Computed values

- an isolated pair of neutral Ar and Pt atoms, lowest electronic state found, the interaction energy over the bare nuclei's repulsion: scalar-relativistic r²SCAN (remark: not checked against measurements; lacks spin-orbit coupling, which matters here) screening function (1.6 Å apart) 0.000661, screening function (1.8 Å apart) 0.000239, screening function (2 Å apart) 7.22e-05, screening function (2.2 Å apart) 2.74e-05, screening function (2.4 Å apart) 2.97e-05, screening function (2.6 Å apart) 7.08e-06